Simulation summary

fourth intermediate in the aqueous cleavage of the Si-N bond of SiF3-NHCH3 (a cluster model of SiCN) by water (helped by H3PO4), 3 further explicit waters, etchant at 1 mol/L, associative path; at this point: adduct; B3LYP-D4/C-PCM; Si-N distance (bond to the leaving group) 1.920 Å; Si-O distance (new bond) 1.661 Å; angle between the new bond and the bond to the leaving group 89 degrees
Co diffusion along the coincidence interface of Ru(0001) with Ti-terminated TiN(111), coincidence-site match of 16:13 surface cells, θ = 13.9°, TiN strain 0.3%, 0.3%; PBEsol (remark: the same calculation in r2SCAN missed its lab check; an idealized interface); migration barrier of the pair of substitutional Co and a vacancy on Ru sites (along [2-1-10]) 2.52 eV; migration barrier of the pair of substitutional Co and a vacancy on Ru sites (along [01-10]) 2.52 eV; migration barrier of the Co interstitial or interstitialcy (along [2-1-10]) 1.91 eV; migration barrier of the Co interstitial or interstitialcy (along [01-10]) 1.91 eV